Simulation summary

Formula; Symmetry; Case; Theory; Remark; Result; lab value
tetragonal MnFePd₃Ni₃; P-4m2; +0.5% axial strain in the [110] direction; PBE; -; calculated E_gap 0.00 eV; -
KCoVF6; C2/c; -; PBE+U; -; "lattice parameter along the a axis 10.47 angstrom; lattice constant b 10.59 angstrom; length of lattice vector c 7.280 angstrom; β (conventional cell) 133.8 deg"; -
trigonal MgZn₄CdO₆; P3m1; (0001)-plane biaxial strain: +1.6%, cell clamped out of plane; PBEsol; doubtful: it includes the strain energy of another functional's geometry; E_strain 16.17 meV per atom; -
rhombohedral perovskite RbGeI₃; -; biaxial ε∥ = +1.5%, (10-10) plane; PBEsol; doubtful: the k-mesh, or the interpolation on it, may be too coarse; "direction-averaged hole mass mh (harmonic mean) 0.054 m_e; E_strain 1.399 meV per atom"; -
GaS; -; 2D sheet, in-plane εxx = εyy = +1.2%; PET-OMat-S (machine-learned potential); without LO-TO splitting; highest Γ-point phonon frequency 337 cm-1; -
B2 PtMn; Pm-3m; -; PBE; not the ground state; "electronic DOS in a window of about ±0.2 eV centered on the Fermi energy 0.549 states/eV per atom; Fermi velocity averaged over the Fermi surface 6.267 10⁵ m/s; spin polarization near the Fermi level -37.56 %; maximum atom-resolved spin moment 3.912 μB"; PtMn (P4/mmm): ordered moment = 4.3 μB (for Mn, atomically ordered)
orthorhombic Bi₂Se₃; Pnma; (010)-plane biaxial strain: -4.5%, cell clamped out of plane; GFN1-xTB (tight binding); -; "E_strain 58.93 meV per atom; average of the two in-plane principal stresses (tension taken as positive) -9.396 GPa"; -
trigonal PbGe₃; P3m1; at the lattice parameters of SnGe₃; PBEsol; -; electronic DOS in a window of about ±0.2 eV centered on the Fermi energy 0.145 states/eV per atom; -